Calculated properties

Within PBEsol ΔSCF on r2SCAN geometries, Sr on Zr's site next to Ta on Zr's site in monoclinic ZrO2 [P21/c] (charge -1, atom: Ta with 7 O at 1.91 to 2.25 Å, part of the defect) (remark: such values missed their lab check, which had only other elements; the frozen core may make Ta's shifts 10 to 20% too large) is found to have a core-level Ta 4f binding-energy shift (relative to Ta on Zr's site at charge +1) of -0.52 eV.